crystal; symmetry; functional; shear modulus (Hill average) [GPa]; Young's modulus (Hill average) [GPa]; highest zone-centre vibration of the computed cell [cm⁻¹]; Poisson's ratio (Hill average); longitudinal speed of sound in a polycrystal [km/s]; transverse speed of sound in a polycrystal [km/s]
KZn2AlS4; I-42m; PET-MAD-S 1.6 (machine-learned potential); 15.21; 41.33; 453.8; 0.359; 4.766; 2.235